First-principles data

According to PBEsol on HSE06 geometries, Ru_Al in wurtzite AlN (charge +2, spin 1/2, about Cs symmetry, nucleus: N with 1 Ru at 1.86 Å and 3 Al at 1.96 to 2.01 Å, 1.86 Å from the atom with the most spin) has an a_iso(¹⁴N) of 0.12 MHz, a dipolar hyperfine coupling T of ¹⁴N (A∥ = A_iso + 2T) of 5.47 MHz, a ¹⁴N nuclear quadrupole coupling constant of 1.57 MHz and a spin density integrated over the atom's Voronoi cell of 0.099 electrons.
At the r2SCAN on HSE06 geometries level, the C_B–Si_B complex in h-BN (at the measured lattice, charge +1, spin 1/2, about C1 symmetry, nucleus: N with 1 C at 1.34 Å, 1 B at 1.48 Å and 1 Si at 1.74 Å, 1.74 Å from the atom with the most spin) (remark: in a test radical the isotropic part was over 25% off the all-electron value) shows an a_iso(¹⁴N) of 26.4 MHz and a dipolar hyperfine coupling T of ¹⁴N (A∥ = A_iso + 2T) of 2.28 MHz.
At the DFT-HSE06 level, Pd_Ga in wurtzite GaN [P6₃mc] (charge 0, spin 3/2, about C3v symmetry, nucleus: N with 4 Ga at 1.94 to 1.95 Å, 4.92 Å from the atom with the most spin, mean of 3 alike) shows an a_iso(¹⁴N) of 0.91 MHz, a dipolar hyperfine coupling T of ¹⁴N (A∥ = A_iso + 2T) of 0.28 MHz, a ¹⁴N nuclear quadrupole coupling constant of 0.07 MHz, a spin density integrated over the atom's Voronoi cell of 0.013 electrons, a s-orbital spin population in the atom's PAW sphere of 0.001 electrons and a l = 1 component of the spin population in the atom's PAW sphere of 0.009 electrons.
According to r2SCAN on HSE06 geometries, the Ge_La–N_O complex in hexagonal La₂O₃ [P-3m1] (charge +3, spin 1/2, on the O site with 4 La at a mean 2.39 Å, about C1 symmetry, nucleus: N with 1 O at 1.35 Å, 1 Ge at 1.91 Å and 2 La at 2.71 to 2.86 Å, part of the defect and with the most spin) (remark: in a test radical the isotropic part was over 25% off the all-electron value) has an a_iso(¹⁴N) of 45.4 MHz and a dipolar hyperfine coupling T of ¹⁴N (A∥ = A_iso + 2T) of 33.0 MHz.